Ca3InO in Pm-3m, Hf substituting for Ca, 1 in 21
functional: DFT (PBEsol)
substitution energy: 0.7 eV

Ba5Ta4O15 in P-3m1, Bi substituting for Ta (3-fold site), 1 in 4
functional: DFT (r2SCAN)
substitution energy: 8.8 eV

HfCl2Br2 in #13, Se-on-Br substitution (Se_Br), substituted fraction x = 1/12
functional: DFT (PBEsol)
remark: doubtful: it includes the strain energy of another functional's geometry
substitution energy: 2.5 eV

Ca2Pt2In3Ga in #8, Ta-on-Ca substitution (Ta_Ca) (next to 3 Ga, 7 In and 3 Pt), substituted fraction x = 1/8
functional: hybrid DFT (HSE06)
substitution energy: 2.9 eV

Ca3Cu4 in #148, Ag-on-Cu substitution (Ag_Cu) (site 1 of 3), substituted fraction x = 1/16
functional: DFT (r2SCAN)
substitution energy: -0.3 eV

Si3C in #187, N-on-C substitution (N_C), substituted fraction x = 1/8
functional: BEEF-vdW
substitution energy: 0.2 eV

SbPbF7 in P-1, Sn substituting for Pb, 1 in 4
functional: DFT (r2SCAN)
remark: doubtful: it includes the strain energy of another functional's geometry
substitution energy: 0.7 eV

hexagonal chromium disilicide, Pd-on-Si substitution (Pd_Si), substituted fraction x = 1/18
functional: PET-OMat-S (machine-learned potential)
substitution energy: 0.7 eV

silver aluminum oxide in #194, Se-on-O substitution (Se_O), substituted fraction x = 1/16
functional: vdW-DF-cx
remark: doubtful: it includes the strain energy of another functional's geometry
substitution energy: 5.4 eV

Al4Hf2NbC6 in #166, vanadium-on-Hf substitution, substituted fraction x = 1/8
functional: hybrid DFT (HSE06)
remark: doubtful
substitution energy: 2.3 eV

ZnIn2 in #225, Cd-on-In substitution (Cd_In), substituted fraction x = 1/16
functional: PET-MAD-S 1.6 (machine-learned potential)
substitution energy: -0.1 eV

YAlGe in I4/mmm, La substituting for Y, 1 in 10
functional: DFT (LDA)
remark: doubtful: it includes the strain energy of another functional's geometry
substitution energy: 0.4 eV